DFT results

When AlBNP (space group P3m1) is calculated with LDA, the calculated Eg is 1.4 eV. We ran HSE06 on HfNbZn2 (space group Fm-3m) and found that its calculated Eg is 0.0 eV. When ordered KMgP₀.₅As₀.₅ (space group P4mm, #99) is calculated with HSE06, the calculated Eg is 2.2 eV. When Sc₂SiGeO₇ (space group Cm, #8) is calculated with r2SCAN+D3(BJ)-ATM, the calculated Eg is 5.0 eV. When rubidium tantalate (space group Cmmm, #65) is calculated with B3LYP, the calculated Eg is 4.0 eV. We ran r2SCAN on ordered Cd₀.₃₇₅Zn₀.₆₂₅O (space group P3m1, #156) (lattice parameters set to Mg₃Zn₅O₈ values) (remark: doubtful: the gap is so narrow that the bands may be crossed or inverted) and found that its calculated Eg is 0.1 eV. We ran HSE06 on SnC (space group P3m1) and found that its calculated Eg is 1.7 eV. We ran r2SCAN on K2SnHfTeSe3 (space group Pm) and found that its calculated Eg is 0.4 eV. When Ga₂BN₂P (space group Imm2, #44) (+2% [001] uniaxial strain) is calculated with HSEsol, the calculated Eg is 2.0 eV. When Ta5Pt (space group Cmmm) is calculated with optB88-vdW, the calculated Eg is 0.0 eV. When strontium orthogermanate (space group I4/mmm, #139) (ε_biax = +1% in the (001) plane) is calculated with r2SCAN, the calculated Eg is 3.3 eV. When K₂MgCaI₆ (space group Pm, #6) is calculated with HSE06, the calculated Eg is 3.8 eV. When Pb5Se3Te2 (space group C2/m) is calculated with HSE06, the calculated Eg is 0.9 eV. When Lu4C2SSe (space group P-6m2) is calculated with HSE06 (remark: doubtful), the calculated Eg is 0.4 eV. We ran HSE06 on Zn₂CdS₃ (space group P6₃mc, #186) and found that its calculated Eg is 2.6 eV. When MnTe (space group F-43m) (on the lattice of MgTe) is calculated with HSE06, the calculated Eg is 1.8 eV. In the lab, MnTe (zincblende, F-43m) shows a band gap of 3.18 eV (film, 10 K).